PBEsol run on Ni3B in Cmcm, Zn substituting for Ni (14-fold site), 1 in 18 finished: density of states within about 0.4 eV of the Fermi energy = 0.770 states/eV per atom
r2SCAN run on tetragonal In₄La₃Ge in I4/mcm, tetragonal, neutral V_In, cell size N_atoms = 32 finished: density of states within about 0.4 eV of the Fermi energy = 0.626 states/eV per atom
PBEsol run on Co6Pd2FeNi in Amm2 finished: cell volume per atom = 11.5 Å³ per atom
PBEsol+SOC run on trigonal cobalt(II) antimonate in P3̄1m, trigonal (remark: not the ground state) finished: net spin moment = 0.33 μB per atom
WC run on (100) tetragonal ordered Cd₀.₂Zn₀.₈Te surface in I4̄, tetragonal, 4.9-Å-thick slab finished: ionisation energy = 5.21 eV
HSE06 run on tetragonal AlTa₄Ge in I422, tetragonal, Bi_Ge, site fraction 1/4 finished: density of states within about 0.4 eV of the Fermi energy = 0.457 states/eV per atom
optPBE-vdW run on (110) tetragonal AlNb₂Ta surface in P4/mmm, tetragonal, 11.9-Å-thick slab finished: density of states within about 0.2 eV of the Fermi energy = 0.971 states/eV per atom
WC run on tetragonal magnesium aluminium oxide in I4₁/amd, tetragonal, Br_O, site fraction 1/16 finished: calculated largest spacing between adjacent energy levels near the Fermi level = 4.292 eV, calculated energy gap between occupied and unoccupied states = 0.000 eV
PBEsol+D3 run on orthorhombic Ga₃BP₄ in Amm2, orthorhombic, neutral Bᵢ, 32-atom supercell, elemental reference states (remark: doubtful: it includes the strain energy of another functional's geometry) finished: E_f = 1.44 eV
MACE-MPA-0+D3(BJ) (machine-learned potential) run on orthorhombic ordered CsAu₂As₀.₅P₀.₅ in Amm2, orthorhombic finished: incompressibility = 24 GPa
r2SCAN+SOC run on TaAl in P63/mmc, neutral Ta interstitial, 36-atom cell, Ta-rich (remark: doubtful) finished: E_f = 3.90 eV
r2SCANh run on trigonal ordered Mg₀.₂₅Cd₀.₇₅S₀.₂₅Te₀.₇₅ in P3m1, trigonal, Se_S, site fraction 1/4 finished: calculated largest spacing between adjacent energy levels near the Fermi level = 1.803 eV, calculated energy gap between occupied and unoccupied states = 1.803 eV
r2SCAN+D3(BJ) run on rhombohedral MoTa₄SSe₉ in R3m, rhombohedral, neutral S_Se (site 1 of 9), cell size N_atoms = 45 finished: average outward displacement of the defect's nearest neighbors = -0.038 Å, max. displacement of host atoms = 0.039 Å
r2SCAN run on monoclinic FeTlNa₂O₄ in P2/m, monoclinic, Sn_Tl, site fraction 1/4 finished: unit-cell edge length a = 5.542 Å, b lattice parameter = 3.197 Å, unit cell dimension c = 5.700 Å, average bond length at the dopant site (6 nearest neighbors) = 2.095 Å, change in cell volume per atom = -0.805 %
HSEsol run on Hf3ZrBi2P2 in P3m1, (11-20) surface, 7.6 Å film (remark: doubtful: it includes the strain energy of another functional's geometry) finished: γ_surf = 1.67 J/m²
r2SCAN run on trigonal ordered Ga₀.₅Al₀.₅P in P3m1, trigonal, neutral V_Al, cell size N_atoms = 36 (remark: doubtful: the moment doesn't fit the electron count, so bands are partly filled on this k-mesh) finished: net spin magnetic moment per cell = 1.221 μ_B, largest local magnetic moment (spin contribution) = 0.325 μ_B
SevenNet-l3i5 (machine-learned potential) run on trigonal BiLa₃Se₂ in P3̄m1, trigonal finished: cell volume per atom = 31.0 Å³ per atom
PBEsol run on hexagonal Hf₃C₂Si in P6₃/mmc, hexagonal, neutral V_Hf (6-fold site), cell size N_atoms = 36 finished: density of states within about 0.4 eV of the Fermi energy = 0.253 states/eV per atom
BEEF-vdW run on RhNbO4 in P2/c, (010) surface, 5.7 Å film finished: calculated minimum direct band gap = 1.083 eV
r2SCAN run on rhombohedral NbTi₂Zr₄N₇ in R3̄m, rhombohedral finished: unit-cell edge length a = 3.158 Å, unit cell dimension c = 54.14 Å
PET-OMat-S (machine-learned potential) run on rhombohedral AlCuCaBa in R3m, rhombohedral, In_Al, site fraction 1/7 finished: substitution energy = -0.27 eV
HSE06 run on (0001) rhombohedral Co₃Mn surface in R3̄m, rhombohedral, 15.8-Å-thick slab finished: calculated Eg = 0.00 eV
r2SCAN+rVV10 run on orthorhombic VMo₂WSe₈ in Pmm2, orthorhombic, neutral W_Se (next to 2 Mo and 1 V), cell size N_atoms = 24 finished: density of states within about 0.4 eV of the Fermi energy = 0.070 states/eV per atom
HSE06 run on monoclinic ordered LaP₀.₂₅As₀.₂₅Sb₀.₅ in P2/m, monoclinic, S_Sb (site 2 of 2), site fraction 1/8 finished: density of states within about 0.4 eV of the Fermi energy = 0.116 states/eV per atom
DD-RSH-CAM run on rhombohedral BaB₂HfO₆ in R3̄, rhombohedral finished: calculated largest spacing between adjacent energy levels near the Fermi level = 8.531 eV, calculated energy gap between occupied and unoccupied states = 8.531 eV
r2SCAN run on LaZnAl in C2/m finished: unit-cell edge length a = 10.74 Å, b lattice parameter = 4.664 Å, unit cell dimension c = 7.679 Å
HSE06 run on Ti2AgAl3 in P3m1, Mn substituting for Ti (site 2 of 2), 1 in 8 finished: spin polarisation near the Fermi level = 3.46 %, net spin magnetic moment per cell = 4.558 μ_B, largest local magnetic moment (spin contribution) = 4.233 μ_B
HISS run on tetragonal In₅Pt in I4/mcm, tetragonal finished: density of states within about 0.4 eV of the Fermi energy = 0.203 states/eV per atom
r2SCAN run on cubic ordered Ba₀.₅Ca₀.₅Mg₀.₅Zn₀.₅ in F4̄3m, cubic, neutral Cᵢ, 32-atom supercell, elemental reference states finished: E_f = 1.17 eV
PET-OMat-S (machine-learned potential) run on tetragonal Al₄ZnCu₃La₂ in P4̄m2, tetragonal, neutral Cu_Al (site 1 of 3), 30-atom supercell, elemental reference states finished: E_f = 1.04 eV
r2SCAN+rVV10+SOC run on orthorhombic pentatantalum trisilicide in Fmmm, orthorhombic, In_Ta (11-fold site), site fraction 1/20 (remark: doubtful: it includes the strain energy of another functional's geometry) finished: substitution energy = 3.06 eV
PBEsol run on triclinic Sb₄In₂SeS₇Cl₂ in P1, triclinic (remark: doubtful) finished: hole effective mass (harmonic mean over directions) = 1.004 m₀